First-principles data

crystal  symmetry  system  method  smallest-magnitude principal value of the ¹⁷O hyperfine tensor [MHz]  principal component of A(¹⁷O) with the second-largest magnitude [MHz]  ¹⁷O A-tensor eigenvalue of largest magnitude [MHz]  core spin-polarisation contribution to A_iso(¹⁷O) [MHz]
α-quartz SiO₂  P3₂21, no. 154  Ir-on-Si substitution (Ir(Si)), charge +2, spin 1/2, about C2 symmetry, nucleus: O with 2 Si at 1.59 to 1.64 Å, 3.36 Å from the atom with the most spin, mean of 2 alike  HSE06  0.94  1.07  -3.17  0.91
InGaZnO₄  P2/m, no. 10  Zn–H complex (Zn(Ga)–Hᵢ), Ga and Zn ordered in rows, charge +1, spin 1/2, about C1 symmetry, nucleus: O with 1 Ga at 1.94 Å and 2 Zn at 2.05 to 2.06 Å, with the most spin  HSE06  62.2  62.7  -280  98.7